Simulation summary

compound	system	functional	remark	zinc-67 isotropic hyperfine constant [MHz]	smallest-magnitude ⁶⁷Zn A-tensor principal component [MHz]	zinc-67 principal hyperfine parameter A of intermediate magnitude [MHz]	largest-magnitude principal value of the ⁶⁷Zn hyperfine tensor [MHz]
amorphous InGaZnO₄ (a-InGaZnO₄)	Zn atom (neighbours O at 1.89, 1.91, 1.91 and 2.47 Å; nearest metal Ga at 2.92 Å; 4.52 Å from the defect) at an O vacancy holding one H (charge 0; as H on metal; the missing O was bonded to 3 In and 1 Zn; nearest metals Zn at 1.8 Å, In at 2.2 Å, In at 2.4 Å, In at 2.6 Å and Zn at 3.0 Å)	r²SCAN	not checked against measurements; a learned potential made the glass; it may ionize in a larger cell; the isotropic part lacks core polarization; this form is never the stable one in HSE06	14.9	11.3	12.4	21.0